First-principles data

With HISS, we obtain for a substitutional S impurity at the C site next to a C interstitial (S(C)–C(i)) in 4H-CSi [P63mc] (at the k site of the C sublattice, magnetization 1 μB (charge state +3) and 0 μB (charge state +2), metastable geometry in charge state +2) (remark: the pair isn't bound at some charges; such values missed their lab check) an emission width at 0 K (electron capture at charge +3) of 0.30 eV.